crystal; space group; method; result; experimental value
Sr3AuPO2; Pbcm; DFT (r2SCAN); "theoretical density 5.51 g/cm3; energy relative to competing phases 83 meV/atom; cohesive energy 4.62 eV atom⁻¹"; -
Mn₃AlAs₃; P2₁/m; r2SCAN+rVV10; magnetic moment per atom 0.00 μB per atom; -
Ru₃Ge₂; P4₁32; DFT (r2SCAN); "theoretical density 10.46 g/cm3; energy relative to competing phases 498 meV/atom; cohesive energy 5.05 eV atom⁻¹; DOS at the Fermi level 0.57 per eV per atom"; -
Sr₃Al₂N₄; Pnma; DFT (r2SCAN); "theoretical density 4.40 g/cm3; cohesive energy 4.73 eV atom⁻¹"; Sr3Al2N4 (orthorhombic): density = 4.38 g/cm³ (single crystal, calculated from lattice parameters)
Te2S5; P2/c; r2SCAN+rVV10; magnetic moment per atom 0.00 μB per atom; -
KP₃I₄; P2₁/c; r2SCAN+rVV10; "modulus of rigidity 5 GPa; modulus of elasticity in tension 13 GPa"; -
O1-CoO2; P-3m1; r2SCAN+U; theoretical density 4.80 g/cm3; -
CsPO₃; P2₁/c; DFT (r2SCAN); "computed band gap volume deformation potential -4.94 eV; bandgap shift per unit pressure 183.3 meV per GPa; computed volume deformation potential of the minimum direct band gap -5.05 eV"; -
Mn₂Zr₃O₈; P4₃32; r2SCAN+U; enthalpy of formation -3.20 eV atom⁻¹; -
AuGa₃O₆; P4/mbm; DFT (r2SCAN); computed smallest valence-to-conduction band separation at the same k-point 1.32 eV; -
ReMnGe₂; P2₁/m; DFT (r2SCAN); enthalpy of formation -0.01 eV atom⁻¹; -
Ni₂Sb₂Te₅; P-3m1; r2SCAN+rVV10; "energy relative to competing phases 42 meV/atom; DOS at the Fermi level 0.31 per eV per atom"; -